Calculated properties

CdSSeZn in P3m1, no. 156, neutral vacant Se site (Va_Se) (site 1 of 4), 48-atom cell, from the pure elements by r²SCAN+D4 → ΔEf 2.29 eV
Al₃AuCa₃Ge₂ in P31m, no. 157, neutral B in an interstitial position (Bᵢ), 27-atom cell by SCAN → DOS within ~0.4 eV of EF 0.243 states/eV per atom
GaIr₂NiZn₂Zr₃ in Cm, no. 8, neutral Ni-on-Zn antisite (Ni_Zn), 27-atom cell, from the pure elements by HSE06 (remark: doubtful: it includes the strain energy of another functional's geometry) → ΔEf 0.80 eV
Pt₂PuSi₂ in P4/nmm, no. 129, (100) facet, 6.3 Å film by r²SCAN (remark: not the ground state; doubtful: it includes the strain energy of another functional's geometry) → surface energy per unit area 1.46 J m⁻²
fcc Ir in Fm3̄m, no. 225, Re substitutional (Re_Ir), 6.25% Re by LDA → DOS within ~0.4 eV of EF 0.924 states/eV per atom
Ba₄BiOSb in I4mm, no. 107 by MACE-MPA-0 (machine-learned potential) → mean atomic volume 38.4 Å³ per atom
Nb₃Ti in Fm3̄m, no. 225, (110) facet, 18.4 Å film by PBEsol (remark: doubtful) → DOS within ~0.2 eV of EF 1.678 states/eV per atom
Mn₃Sn₂ in R3̄m, no. 166, (101̄1) facet, 8.9 Å film by PBEsol (remark: not the ground state; doubtful: the cells may be in different spin or electronic states, so their differences needn't come from the stated change) → net spin moment 0.14 μB/atom
Br₆K₂S in Fm3̄m, no. 225 by HSE06 → directional harmonic mean hole mass ⟨1/mh*⟩⁻¹ 1.838 m0
BiGeNaTe₃ in P3m1, no. 156, (112̄0) facet, 6.5 Å film by HSE06 → valence band maximum below the vacuum level 4.96 eV
half-Heusler GeIrNb, neutral Ir-on-Ge antisite (Ir_Ge), 48-atom cell, from the pure elements by HSE06 (remark: doubtful: it includes the strain energy of another functional's geometry) → ΔEf 4.26 eV
SiTaW in Pnma, no. 62, neutral vacant W site (Va_W), 24-atom cell by PBEsol → DOS within ~0.4 eV of EF 0.499 states/eV per atom